Calculated properties

With one-shot HSE06 on r²SCAN+rVV10 orbitals and geometries, we obtain for a free-standing (111) film of 5 cation layers cut from polar orthorhombic (Pca21) HfO2 (polar axis c, at +3% biaxial strain, with 1 × (OH⁻ added on the positive face and H⁺ added on the negative face) per 48 Å² cell) (remark: this method missed its lab check; sensitive to the arrangement of H; the k-mesh can miss a band edge) an ionisation energy (from the bulk band edge, polarization's positive face) of 7.86 eV and an ionisation energy (from the bulk band edge, polarization's negative face) of 6.98 eV. With r²SCAN+rVV10, we obtain for a free-standing (111) film of 5 cation layers cut from polar orthorhombic (Pca21) ZrO2 (polar axis c, with 2 H2O taken up on each face per 46 Å² cell) (remark: the same calculation in HSE06 missed its lab check; it may have no barrier to the lower form; sensitive to the arrangement of H; only metastable; the k-mesh can miss a band edge) an ionisation energy (from the bulk band edge, polarization's positive face) of 6.52 eV and an ionisation energy (from the bulk band edge, polarization's negative face) of 7.80 eV. With one-shot HSE06 on r²SCAN+rVV10 orbitals and geometries, we obtain for a free-standing (101) film of 12 cation layers cut from polar orthorhombic (Pca21) Hf0.5Zr0.5O2 (polar axis c, Hf and Zr in alternate planes, with 1 × (OH⁻ added on the positive face and H⁺ added on the negative face) per 37 Å² cell) (remark: this method missed its lab check; sensitive to the arrangement of H; the k-mesh can miss a band edge) an ionisation energy (from the bulk band edge, polarization's positive face) of 7.08 eV and an ionisation energy (from the bulk band edge, polarization's negative face) of 6.66 eV.